Calculated properties

Formula	Case	Method	Remark	Shortest edge of the pseudocubic cell [Å]	Middle edge of the pseudocubic cell [Å]	Longest edge of the pseudocubic cell [Å]
P21/c monoclinic phase of ZrO$_2$ with Sc dopants on 9.38% of cation sites and V co-dopants on 9.38%	zero stress, one Zr$_{26}$Sc$_3$V$_3$O$_{64}$ special quasirandom structure (SQS)	r2SCAN+rVV10	not checked against measurements	5.105	5.142	5.345
tetragonal (P42/nmc) Hf0.5Zr0.5O2 with Gd on 6.25% of the cation sites and compensating vacancies on 1.56% of the O sites	clamped to the polar phase's (001) plane at -1% biaxial strain, in its own lowest orientation, one quasi-random Hf15Zr15Gd2O63 cell	PBEsol	not checked against measurements; the tetragonal cell is distorted, and is tetragonal only on average	5.002	5.181	5.207
HfO$_2$ in the orthorhombic Pbcn structure with 12.5% Lu and 12.5% Nb substitution on the cation sublattice	zero stress, one Hf$_{24}$Lu$_4$Nb$_4$O$_{64}$ special quasirandom structure (SQS)	LDA	not checked against measurements	4.892	5.148	5.643
Ce-doped monoclinic HfO$_2$ (P21/c) with 12.5% of the cations substituted and the dopants clustered on neighboring sites	no external stress, supercell composition Hf$_{28}$Ce$_4$O$_{64}$	r2SCAN+rVV10	-	5.151	5.228	5.309
tetragonal P42/nmc Hf$_{0.5}$Zr$_{0.5}$O$_2$ with Y substituting 6.25% of the cation sites and charge-compensating vacancies on 1.56% of the O sites	coherent with the (111) plane of the polar phase at -2% biaxial strain, in its own most stable orientation, one SQS supercell (Hf$_{15}$Zr$_{15}$Y$_2$O$_{63}$)	LDA	not checked against measurements; the tetragonal cell is distorted, and is tetragonal only on average	5.017	5.026	5.108
antipolar orthorhombic (Pbca) HfO2 with Sc on 12.5% of the cation sites and compensating vacancies on 3.12% of the O sites	stress-free, one quasi-random Hf28Sc4O62 cell	LDA	not checked against measurements	4.957	5.018	5.160
tetragonal (P42/nmc) ZrO$_2$ doped with La on 6.25% of the cation sites, with compensating vacancies on 1.56% and uncompensated vacancies on 3.12% of the O sites	zero stress, one Zr$_{30}$La$_2$O$_{61}$ special quasirandom structure (SQS)	r2SCAN+rVV10	not checked against measurements	5.111	5.117	5.215
ZrO$_2$ in the tetragonal P42/nmc phase with 6.25% gallium and 6.25% niobium substitution on the cation sublattice	zero stress, one Zr$_{28}$Ga$_2$Nb$_2$O$_{64}$ special quasirandom structure (SQS)	r²SCAN	not checked against measurements	5.074	5.077	5.264